Calculated properties

CoRh2Pt5 in Fmmm, orthorhombic
functional: r²SCAN
Co local moment: 2.31 μ_B
Rh local moment: 1.03 μ_B

GdBiBr6 in C2, monoclinic
functional: r2SCAN+rVV10
Gd local moment: 6.97 μ_B

BaCrTe3 in Pbcm, orthorhombic
functional: r2SCAN+rVV10
Cr local moment: 3.40 μ_B

YVS3 in Pnma, orthorhombic
functional: r²SCAN
V local moment: 1.74 μ_B